- SmFeC2 [Amm2, #38]: r2SCAN shear modulus 92.7 GPa, Young's modulus 230 GPa, Poisson ratio 0.24, density 7.30 g/cm³, hydrostatic bulk modulus 143 GPa, universal anisotropy index 0.32
- NbCo2Ru [P4/mmm, #123]: r2SCAN volume 13.1 Å³/atom
- Cs4AcU3Se8 [R-3m, #166]: r2SCAN+rVV10 site moments (U) 2.74 μB
- K4La3ScS8 [R-3m, #166]: r2SCAN+rVV10 shifted to the HSE06 gap onset of direct absorption at 1 per μm 3.42 eV, calculated onset above band gap 0.30 eV, onset of direct absorption at 10 per μm 3.67 eV, direct absorption at 589 nm 0.00 per μm, efficiency of an ideal solar cell 0.5 μm thick by direct absorption 1.7 %